DFT results

| Compound | Symmetry | System | Theory | Remark | Result | experiment |
|---|---|---|---|---|---|---|
| Cu2CdSnTe2S2 | Fmm2, orthorhombic | (001)-plane biaxial strain: +3% | SevenNet-l3i5 (machine-learned potential) | - | elastic strain energy 6.591 meV atom⁻¹; direction-averaged in-plane stress σ_ip (positive for tension) 1.337 GPa | - |
| Ta2Ru2CN3 | P3m1 | - | SCAN | - | electronic DOS in a window of about ±0.2 eV centered on the Fermi energy 0.570 states/eV per atom | - |
| Pt3PdGeSi3 | Pm, monoclinic | - | MACE-MPA-0 (machine-learned potential) | - | volume 15 A^3/atom | - |
| CoNi2CuAl4 | Pmmm, orthorhombic | - | PET-OMat-S (machine-learned potential) | - | Hill shear modulus 66.99 GPa; E_VRH 174.8 GPa | - |
| VW2Ge3Si3 | I4mm, tetragonal | - | MS2 | doubtful: it includes the strain energy of another functional's geometry | enthalpy of formation -0.2 eV per atom | - |
| alpha-chromium(III) oxide | - | at a pressure of 7.5 GPa | GGA-PBE | - | lattice parameter a 4.880 Å; unit-cell edge length c 13.71 Å; ρ 5.355 g/cm3; average nearest-neighbor distance 1.944 Å; minimum first-shell coordination distance d_min of O 1.944 Å; d_max from O to its first coordination shell 2.009 Å | Cr2O3 (corundum, R-3c) at ambient pressure: a = 4.93, c = 13.56 Å; Cr2O3 (eskolaite, R-3c) at ambient pressure: density = 5.18 g/cm³ (natural mineral, about 5% V for Cr) |
| ordered NbS0.25Se1.75 | P3m1, trigonal | (0001)-plane biaxial strain: -3% | PBE+D3(BJ) | - | theoretical E_g 0.0 eV | - |
| Heusler MnFe2Al | Fm-3m, cubic | - | GGA-PBEsol | - | average Fermi velocity 1.192 10⁵ m/s; largest atomic spin magnetic moment 2.203 Bohr magnetons | - |